DFT results

| compound | system | method | remark | shortest C–H bond length [Å] | distance from C to its farthest bonded H neighbor [Å] | length of the C–C bond [Å] | height h above the top non-H atom of the adsorbate-free slab [Å] |
|---|---|---|---|---|---|---|---|
| Mo(110), with half a layer of O in threefold hollows (2×1) | C atom (in C2H5Zn; bonded to 3 H and C) of reacted ZnEt2 (split into C2H5Zn (on Mo) and C2H5 (on Mo)), coverage 0.89 per nm² | r²SCAN+rVV10 | other products may be lower | 1.09 | 1.10 | 1.53 | 3.3 |